Calculated properties

HSE06 (partly with r²SCAN force constants) + T-matrix and Boltzmann transport gives a substitutional O impurity at the P site in gallium phosphide (GaP) (defect charge +1, concentration 1e20 cm⁻³, carrier-phonon scattering not included) (remark: the same calculation in r2SCAN missed its lab check on dopants that give free carriers; the defect's scattering is probably a little low) an average rate of phonon scattering by defects at 0.5 THz of 0.036 ns⁻¹, an average rate of phonon scattering by defects at 1 THz of 0.81 ns⁻¹, an average rate of phonon scattering by defects at 1.5 THz of 9.0 ns⁻¹, an average rate of phonon scattering by defects at 2 THz of 78 ns⁻¹ and an average rate of phonon scattering by defects at 3 THz of 41 ns⁻¹. PBEsol on r²SCAN+rVV10 geometries predicts that a free-standing rutile (P42/mnm) TiO2(001) slab with 10 cation layers (2×2 cell, with 2 × (O replaced by 2 F) on each face per 84 Å² cell) (remark: not checked against measurements; these methods wrongly put other TiO2 phases below rutile) has an energy relative to the bulk rutile (P42/mnm) phase and free HF and H2O at 0 K of 137.5 meV per cation. scalar-relativistic r²SCAN gives a free pair of neutral lithium and tantalum atoms (energies in the center-of-mass system, collision at zero impact parameter, lowest state found) (remark: not checked against measurements) a distance of closest approach at 300 eV of 0.531 Å, a distance of closest approach at 1000 eV of 0.347 Å and a distance of closest approach at 3000 eV of 0.2182 Å. r²SCAN+rVV10 predicts that a free-standing (110) slab of monoclinic (P21/c) HfO2 with 6 cation layers (clean surface) (remark: not checked against measurements) has an avg. cation Bader charge, cation layer no. 1 from surface, avg. of both faces of 2.58 e, an avg. cation Bader charge, cation layer no. 2 from surface, avg. of both faces of 2.63 e and an avg. cation Bader charge, cation layer no. 3 from surface, avg. of both faces of 2.64 e. ωB97X-D3(BJ) predicts that gaseous Ir(CO)(N2) (name: carbonyl(dinitrogen)iridium) has a Hirshfeld charge on Ir of -0.07 e, a charge on the carbonyl ligand from Hirshfeld population analysis of -0.03 e, a Hirshfeld charge on the dinitrogen ligand of 0.10 e, a Hirshfeld spin on Ir of 1.02, a Hirshfeld spin on the bound CO of -0.02 and a Hirshfeld spin population on the dinitrogen ligand of 0.00. RPBE//r²SCAN+rVV10 predicts that the reaction Ta(NtBu)(NMe2)3 → Ta(NtBu)(NMe2)2* + NMe2* (Ta(NtBu)(NMe2)3 = (tert-butylimido)tris(dimethylamido)tantalum) on Mo(110) (clean surface) (slab cell with a surface area of 1.12 nm²) (remark: r2SCAN+rVV10 missed its lab check on barriers) has a barrier height measured from the adsorbed state of 0.10 eV and a ΔE‡ relative to the separated reactants of 0.11 eV. transition-state theory on ωB97M-V//r²SCAN+rVV10 gives the etch step (*Ge)2(*SiF)GeF + HF(g) → (*Ge)(*SiF)GeF2 + *GeH (HF breaking the Ge-Ge back bond) on Si0.5Ge0.5(100)(2×1) with one F per dimer atom (A = 1.22 nm² per surface cell) (remark: r2SCAN+rVV10 missed its lab check on barriers; one random arrangement of the alloy) a log10 of the reaction rate per free site (s⁻¹) from the gas at 1 Torr and 25 °C of -18.6, a log10 of the reaction rate per free site (s⁻¹) from the gas at 1 Torr and 250 °C of -9.4, a log10 of the reaction rate per free site (s⁻¹) from the gas at 1 Torr and 600 °C of -4.4, a log10 of the rate coefficient in s⁻¹ for crossing the activation barrier from the adsorbed state, 25 °C of -17.5, a log10 of the rate coefficient in s⁻¹ for crossing the activation barrier from the adsorbed state, 250 °C of -4.6 and a log10 of the rate coefficient in s⁻¹ for crossing the activation barrier from the adsorbed state, 600 °C of 2.3. r2SCAN gives Mn on Ga's site in wurtzite GaN [P63mc] (charge -1, 5 unpaired electrons) a distance between Mn and its 4 nearest N neighbours of 2.06 Å and a k_stretch(Mn–N) for the 4 nearest N atoms of 6.3 eV/Å².